Simulation summary

At the DFT (LDA) level, KAgAlF6 (C2, #5) shows a formation energy per atom of -2.7 eV/atom. According to vdW-DF-cx, ordered CdSiP0.5Sb1.5 (C2, #5) (remark: doubtful: it includes the strain energy of another functional's geometry) has a formation energy per atom of 0.1 eV/atom. According to LAK, Ca4HgO5 (I4/m, #87) has a formation energy per atom of -2.7 eV/atom. According to mBEEF, Lu2FeZnO6 (R-3, #148) (remark: doubtful: it includes the strain energy of another functional's geometry) has a formation energy per atom of -2.6 eV/atom. At the r2SCAN+rVV10 level, ordered In0.5Ga0.5P0.75As0.25 (Cmm2, #35) shows a formation energy per atom of -0.4 eV/atom. At the PET-MAD-S 1.6 (machine-learned potential) level, Rb2PdF2Cl2 (Pmm2) shows a formation energy per atom of -2.0 eV/atom. At the optB88-vdW level, Hf2ZrTa3Mn6 (Cmmm) (remark: doubtful: it includes the strain energy of another functional's geometry) shows a formation energy per atom of -0.2 eV/atom. At the r2SCAN+D3(BJ) level, As4S7 (P-1) shows a formation energy per atom of 0.0 eV/atom.